Calculations on In substituting for W in a sheet of WMoSSe3 (1 in 6) with r2SCAN+rVV10 (remark: doubtful) yield an ionisation energy of 5.52 eV.

With HISS, we obtain for the orthorhombic In4PAs3(1 1 0) surface (Pmn21) (8.3 Å thick) an ionisation energy of 5.39 eV.

With HSE06 hybrid DFT, we obtain for the orthorhombic Hg2SeTe(1 0 0) surface (Pmn21) (13.4 Å thick) an ionisation energy of 5.49 eV.

With DFT-LDA, we obtain for the (11-20) surface of AgInSe2 (P3m1) (6.4 Å film) an ionisation energy of 5.46 eV.